Simulation summary

Ba2Sr2As2O (space group I4/mmm); MACE-MPA-0 (machine-learned potential); wavenumber of the lowest-lying optical phonon at the Brillouin zone centre (negative if imaginary): 57.72 cm⁻¹
Ag3BiTe4 (space group I-42m); GGA-PBEsol; wavenumber of the lowest-lying optical phonon at the Brillouin zone centre (negative if imaginary): 30.37 cm⁻¹
CsKLi2O2 (space group Cm), on the lattice of CsKIn2O2; MACE-MPA-0 (machine-learned potential); wavenumber of the lowest-lying optical phonon at the Brillouin zone centre (negative if imaginary): 45.42 cm⁻¹
CrMo3Ru2 (space group R-3m); GGA-PBEsol; wavenumber of the lowest-lying optical phonon at the Brillouin zone centre (negative if imaginary): 75.70 cm⁻¹
CdHgZn2Se4 (space group P-42m); HSE; wavenumber of the lowest-lying optical phonon at the Brillouin zone centre (negative if imaginary): 35.33 cm⁻¹
LiAgB2S4 (space group I-4); MACE-MPA-0 (machine-learned potential); wavenumber of the lowest-lying optical phonon at the Brillouin zone centre (negative if imaginary): 83.07 cm⁻¹
TiRh2 (space group Cmmm); HSE; wavenumber of the lowest-lying optical phonon at the Brillouin zone centre (negative if imaginary): 92.99 cm⁻¹
MgPt4PdSb (space group P4/mmm); HSE; wavenumber of the lowest-lying optical phonon at the Brillouin zone centre (negative if imaginary): 73.46 cm⁻¹